The (001) facet of rutile germanium dioxide (5.8 Å slab) was studied in DFT (PBE), where its ionization potential equals 8.06 eV.